TaFeSi [Pnma] by r2SCAN meta-GGA => density 10.77 g/cm³, energy above competing phases -64 meV/atom, cohesive energy 6.27 eV/atom, states at Fermi level 0.57 per eV per atom
Pd3Ba/a-ZrO2 interface by r2SCAN with HSE06 band edges (remark: a learned potential made the glass; doubtful) => hole barrier 4.02 eV
Cu/AlGaAs2(110) interface by r2SCAN meta-GGA => interface energy 1.13 J/m²
single-layer MoSi2N4 supported on Nb2CS2 by r2SCAN+rVV10 => unrelaxed work of separation 0.330 J/m², spacing 3.26 Å, work function of the contact 5.77 eV, change of vacuum level on adding the sheet -0.365 eV
ZrO2(001) (tetragonal zirconia structure) with a Pt(111) overlayer by r2SCAN+rVV10 => spacing 1.98 Å
I-42d AgInS2(110) on F-43m GaAs(110) by r2SCAN+rVV10 with HSE06 band edges => valence offset (film less substrate) -0.920 eV, conduction offset (film less substrate) -0.772 eV
cubic ZrRu(111) with a trigonal HfTe2(0001) overlayer by r2SCAN+rVV10 => work of separation 1.85 J/m², shortest distance across 2.64 Å, contact potential 0.769 eV
tetragonal Bi2OS2(001) with a tetragonal BaTiO3(100) overlayer by r2SCAN+rVV10 => work of separation 1.26 J/m², shortest distance across 2.65 Å
2D heterostructure MoS2/PtO2 by HSE06 with r2SCAN's spin-orbit shift => calculated lower sheet's gap 3.43 eV, calculated upper sheet's gap 2.07 eV
amorphous Ti0.8Mg0.2O1.8 on 4H-SiC by dielectric-dependent PBE0 (remark: a learned potential made the glass) => calculated insulator gap 4.95 eV
Ni3Si [Pm-3m] by r2SCAN meta-GGA => net magnetic moment 0.00 μB/atom
rhombohedral Bi2GeTe4(0001) with a tetragonal MgF2(110) overlayer by r2SCAN+rVV10 => work of separation 0.215 J/m², shortest distance across 2.95 Å, interface dipole -0.0442 eV